Calculated properties

* In₂O₃:Sb (Ia-3, [Sb] = 4.8×10²⁰ cm⁻³, 1.56% of In sites), neutral dopant in a periodic supercell, site coordinated by 6 O, undoped r2SCAN lattice parameters, without SOC: r2SCAN meta-GGA (remark: the same calculation in HSE06 missed its lab check; the Fermi level is uncertain) Fermi level above the valence band edge 2.736 eV, rise of the absorption edge 1.103 eV
* Hf_Si substitutional defect near the interface of Hf₀.₅Zr₀.₅O₂(100) in its orthorhombic phase on amorphous SiO₂, interface 2, depth 1.2 Å into a-SiO₂, 4 oxygen neighbors: r2SCAN meta-GGA (remark: one site in one model; a metastable level in HSE06; its rebonding leaves an atom further out short of a bond; the same calculation in HSE06 missed its lab check) transition level above valence band of orthorhombic Hf0.5Zr0.5O2 (+1/0) 0.23 eV
* clean (100) surface of NiO, etch step COF2(g) → COF (on 1 Ni and 1 O) + F (on 2 Ni), with the surface's Ni-O parted (COF2 breaking its C-F bond), surface area of 1.38 nm² per cell: r²SCAN+rVV10 (remark: not checked against measurements; no Hubbard U) reaction energy (from the separated reactants to the product) -0.54 eV
* TiN [#225], osmium diffusion via vacancies, on the N sublattice, in a pair with one N vacancy: r2SCAN meta-GGA Bader charge of Os (at the transition state) -1.26 e, magnetic moment of Os (at the transition state) 0 μB, relaxation volume (at the transition state) 21.6 Å³, shortest Os-N distance (at the transition state) 2.04 Å, shortest Os-Ti distance (at the transition state) 2.24 Å
* rutile TiO₂, platinum on the titanium site, overall spin moment 1 μB when the defect charge is -1, 0 μB when it is -2: DD-r²SCAN (remark: the spin is unsure; depends on the cell's size; such values missed their lab check) relaxation energy (charge -1, from the geometry of charge -2) 0.40 eV, Huang Rhys factor (charge -1, from the geometry of charge -2) 5.9, effective phonon energy (charge -1, along the -1/-2 configuration coordinate) 44 meV, relaxation energy (charge -2, from the geometry of charge -1) 0.36 eV, Huang Rhys factor (charge -2, from the geometry of charge -1) 5.3, effective phonon energy (charge -2, along the -1/-2 configuration coordinate) 41 meV
* CH₃ adsorbed on the mixed aluminum/scandium-terminated (111) face of Al₃Sc already covered with 4.3 N(CH₃)₂ species per square nanometer, in-plane cell area 1.16 nm²: optB88-vdW//rev-vdW-DF2 (remark: the same calculation in rev-vdW-DF2 missed its lab check on clean surfaces) adsorption energy (negative if bound) -1.84 eV, change in adsorption energy from the clean surface (positive if weaker) 0.30 eV
* bilayer of ZrSSe (S-Zr-Se from the bottom) on ZrSSe (Se-Zr-S from the bottom) midway between AcB CbA and AcB AcB stacking, stacking written from the bottom layer up, anion sites capitalized: r²SCAN+rVV10 (remark: not checked against measurements) energy relative to AcB CbA stacking 2.27 meV per unit cell, interlayer spacing between the facing atomic planes 3.148 Å
* surface reaction HCOO_ads → CO₂_ads + H_ads on single-crystal Rh(100): RPBE//rev-vdW-DF2 activation barrier from the adsorbed reactant 0.87 eV
* monoclinic HfO2 [P21/c], Si on Hf's site next to a vacancy of O, on the O site with 3 Hf neighbours at a mean 2.08 Å, net spin 0 μB at charge -2 and 1 μB at charge -3, in a metastable form at charge -3: HISS (remark: a lower electronic state was found; it has rearranged away from the named sites; one charge is never the lowest (negative U); the host also self-traps holes; such values missed their lab check) vertical emission energy if radiative (hole capture at charge -3) 5.00 eV
* clean (101̄0) surface of AlN, Si atom (in Cl2HSi; bonded to H and 2 Cl, and to N of the surface) of reacted SiHCl3 (split into Cl2HSi (on Al and N) and Cl (on Al)), at a coverage of 1.08/nm²: r²SCAN ΔSCF on r²SCAN+rVV10 geometries (remark: its lab check passed, but had no case like this; other products may be lower) core-level Si 2p3/2 binding energy (from the vacuum level of the adsorbate-free surface, calibrated to one measured line) 107.55 eV
* Ti(cyclo[CCHCHCHCH]) adsorbed on Al-terminated γ-TiAl(110) precovered with 15.3 Al per nm², in-plane cell area 1.37 nm²: RPBE//rev-vdW-DF2 (remark: the same calculation in rev-vdW-DF2 missed its lab check on clean surfaces; the surface itself rearranges; the layer rearranges into a higher form than its reference, and a lower one may exist) formation energy (against Ti(s), CH4(g) and H2(g)) 5.20 eV, change in adsorption energy from the clean surface (positive if weaker) -0.57 eV
* Si, lithium in an interstitial position adjacent to germanium at a substitutional site, +1 charge state, C_3v configuration: HSE06 at r²SCAN's lattice bond length Li-Ge (at the defect, 64-site cell, one k-point) 2.436 Å